DFT results

GGA-PBE predicts that a (110)-oriented sphalerite zinc(II) selenide surface (film 15.9 angstroms in thickness) has a surface formation energy of 0.38 J m⁻². Experiment gives it a surface energy of 0.6 J/m² ((110) face, fracture energy, fracture experiments).
GGA-PBEsol gives a neutral missing B atom (V(B)) (site 4 of 4) in InAlB4N6 in Cm, monoclinic (36 atoms per supercell) a mean radial displacement of the defect's first coordination shell (positive outward) of 0.262 Å and a displacement d_max of the most displaced host atom of 0.318 Å.
GGA-PBE gives a (110)-oriented HfTa2C3 surface in I4/mmm, tetragonal (film 6.7 angstroms in thickness) an electron work function of 3.31 eV.
r²SCAN gives Si substituting for P in Al2NP in P3m1 (1 in 9) (remark: doubtful: the moment doesn't fit the electron count, so bands are partly filled on this k-mesh) a net spin magnetization integrated over the cell of 0.629 μ_B and a largest atomic spin magnetic moment of 0.100 μ_B.
WC+SOC gives a (001)-oriented platinum surface in Fm-3m, cubic (film 21.8 angstroms in thickness) a density of electronic states g(E) within roughly 0.2 eV on either side of the Fermi level of 1.716 states/eV per atom.
LDA predicts that a sheet of BN in P-6m2 (3 layers) has an IP of 6.03 eV.
PW91 predicts that a film with its surfaces parallel to the (111) planes of molybdenum (t ≈ 13 Å, outermost Mo atoms replaced with In) has a density of electronic states g(E) within roughly 0.2 eV on either side of the Fermi level of 0.904 states/eV per atom.
GGA-PBE predicts that the (0001) surface of Mn3Ir in P63/mmc (8.0 Å film) (remark: doubtful: it includes the strain energy of another functional's geometry) has a surface formation energy of 2.62 J m⁻².